First-principles data

At the r²SCAN level, SrRh2Zn2 [I4/mmm, No. 139] shows an unscreened Drude ħω_p of 3.92 eV, a minimum unscreened ħω_p over polarizations of 3.31 eV, a lowest plasmon energy of 11.26 eV, a plasmonic quality factor −ε1/ε2 at 633 nm of 0.05, a solar absorptance of an opaque sample of 42 % and a VLT (10 nm film) of 21 %.
According to r²SCAN, LaRhPdAl2 [P4/nmm, No. 129] has an unscreened Drude ħω_p of 3.89 eV, a minimum unscreened ħω_p over polarizations of 3.02 eV, a lowest plasmon energy of 13.33 eV, a plasmonic quality factor −ε1/ε2 at 633 nm of 0.23, a solar absorptance of an opaque sample of 38 % and a VLT (10 nm film) of 31 %.
According to r²SCAN, Ho2NiGe6 [Amm2, No. 38] has an unscreened Drude ħω_p of 4.14 eV, a minimum unscreened ħω_p over polarizations of 2.38 eV, a lowest plasmon energy of 16.40 eV, a plasmonic quality factor −ε1/ε2 at 633 nm of 0.02, a solar absorptance of an opaque sample of 40 % and a VLT (10 nm film) of 21 %.
According to r²SCAN, SrIr2 [P63/mmc, No. 194] has an unscreened Drude ħω_p of 4.07 eV, a minimum unscreened ħω_p over polarizations of 4.00 eV, a lowest plasmon energy of 12.77 eV, a plasmonic quality factor −ε1/ε2 at 633 nm of 0.20, a solar absorptance of an opaque sample of 37 % and a VLT (10 nm film) of 19 %.
At the r²SCAN level, CoPd6Cu [Fm-3m, No. 225] shows an unscreened Drude ħω_p of 5.90 eV, a lowest plasmon energy of 7.70 eV, a plasmonic quality factor −ε1/ε2 at 633 nm of 0.78, a solar absorptance of an opaque sample of 27 %, a VLT (10 nm film) of 24 % and a mean imaginary dielectric constant ε₂ due to interband transitions at wavelengths of 800 to 2500 nm of 49.
According to r²SCAN, Pd2Au8Zn [C2/m, No. 12] has an unscreened Drude ħω_p of 7.04 eV, a minimum unscreened ħω_p over polarizations of 6.81 eV, a plasmonic quality factor −ε1/ε2 at 633 nm of 0.67, a solar absorptance of an opaque sample of 29 %, a VLT (10 nm film) of 33 % and a width of the hyperbolic region of 0.00 eV.
According to r²SCAN, Ag12Au3Ga [P4/mmm, No. 123] has an unscreened Drude ħω_p of 7.27 eV, a plasmonic quality factor −ε1/ε2 at 633 nm of 3.6, a solar absorptance of an opaque sample of 13 %, a VLT (10 nm film) of 47 %, a width of the hyperbolic region of 0.00 eV and a mean imaginary dielectric constant ε₂ due to interband transitions at wavelengths of 800 to 2500 nm of 27.
According to r²SCAN, La3ScGe2 [Immm] has an unscreened Drude ħω_p of 2.26 eV, a minimum unscreened ħω_p over polarizations of 1.70 eV, a lowest plasmon energy of 13.09 eV, a solar absorptance of an opaque sample of 50 %, a VLT (10 nm film) of 30 % and a width of the hyperbolic region of 0.00 eV.
According to r²SCAN, YRhPtZn [F-43m, No. 216] has an unscreened Drude ħω_p of 4.76 eV, a lowest plasmon energy of 13.42 eV, a plasmonic quality factor −ε1/ε2 at 633 nm of 0.33, a solar absorptance of an opaque sample of 37 %, a VLT (10 nm film) of 30 % and a mean imaginary dielectric constant ε₂ due to interband transitions at wavelengths of 800 to 2500 nm of 35.
At the r²SCAN level, Ca2ScPt3Si4 [P-4m2, No. 115] shows an unscreened Drude ħω_p of 4.25 eV, a minimum unscreened ħω_p over polarizations of 3.18 eV, a lowest plasmon energy of 16.88 eV, a plasmonic quality factor −ε1/ε2 at 633 nm of 0.09, a solar absorptance of an opaque sample of 43 % and a VLT (10 nm film) of 29 %.
At the r²SCAN level, In5Ga4 [C2/m, No. 12] shows an unscreened Drude ħω_p of 7.14 eV, a minimum unscreened ħω_p over polarizations of 6.05 eV, a lowest plasmon energy of 11.85 eV, a plasmonic quality factor −ε1/ε2 at 633 nm of 1.5, a solar absorptance of an opaque sample of 14 % and a VLT (10 nm film) of 11 %.
According to r²SCAN, TaNi2Zn [P4/mmm] has an unscreened Drude ħω_p of 5.50 eV, a minimum unscreened ħω_p over polarizations of 4.71 eV, a lowest plasmon energy of 15.78 eV, a plasmonic quality factor −ε1/ε2 at 633 nm of 0.32, a solar absorptance of an opaque sample of 37 % and a VLT (10 nm film) of 27 %.
According to r²SCAN, SrRuIrP2 [I-4m2, No. 119] has an unscreened Drude ħω_p of 3.60 eV, a minimum unscreened ħω_p over polarizations of 2.26 eV, a lowest plasmon energy of 0.92 eV, a width of the transparency window above the plasmon of 0.00 eV, a solar absorptance of an opaque sample of 56 % and a VLT (10 nm film) of 34 %.
According to r²SCAN, CaPt2GaAl [I-4m2] has an unscreened Drude ħω_p of 6.02 eV, a minimum unscreened ħω_p over polarizations of 4.69 eV, a lowest plasmon energy of 13.88 eV, a plasmonic quality factor −ε1/ε2 at 633 nm of 1.2, a solar absorptance of an opaque sample of 29 % and a VLT (10 nm film) of 38 %.
According to r2SCAN+rVV10, Y4SiBiSe2 [P2/m] has an unscreened Drude ħω_p of 3.59 eV, a minimum unscreened ħω_p over polarizations of 3.38 eV, a lowest plasmon energy of 0.92 eV, a width of the transparency window above the plasmon of 0.03 eV, a solar absorptance of an opaque sample of 62 % and a VLT (10 nm film) of 41 %.
At the r²SCAN level, CaMg2Ag4Zn [R-3m, No. 166] shows an unscreened Drude ħω_p of 6.49 eV, a minimum unscreened ħω_p over polarizations of 5.93 eV, a lowest plasmon energy of 8.64 eV, a plasmonic quality factor −ε1/ε2 at 633 nm of 1.5, a solar absorptance of an opaque sample of 20 % and a VLT (10 nm film) of 39 %.